{"formula": "amorphous InGaZnO_x (In/Ga/Zn molar ratio 3/2/1)", "case": "H atom (neighbours Ga at 1.67 Å (which has 3 O), Ga at 1.68 Å (3 O); nearest O at 2.62 and 2.64 Å) at an O vacancy holding one H (charge -1; as H on metal; the missing O was bonded to 2 In and 2 Ga; nearest metals Ga at 1.7 Å, Ga at 1.9 Å, In at 2.9 Å, In at 3.4 Å and In at 3.4 Å)", "xc": "r2SCAN", "remark": "such values missed their lab check, which had only other elements; a learned potential made the glass; it may ionize in a larger cell; metals trap two of the electrons, and in HSE06 such forms are almost never as stable as charge +1; includes a lasting rearrangement of the glass", "quadrupole coupling C_Q of ²H [MHz]": 0.068, "field-gradient asymmetry η": 0.54}
{"formula": "sinoite (Si₂N₂O)", "case": "P_Si–P_Si, charge -1, spin 1/2, about C1 symmetry, nucleus: Si with 1 O at 1.63 Å and 3 N at 1.71 to 1.74 Å, 2.98 Å from the atom with the most spin", "xc": "PBEsol on HSE06 geometries", "remark": "this charge is never the stable one; the isotropic part lacks core polarization", "isotropic ²⁹Si hyperfine coupling a [MHz]": -59.1, "axial ²⁹Si hyperfine coupling b (A∥ = a + 2b) [MHz]": -2.65}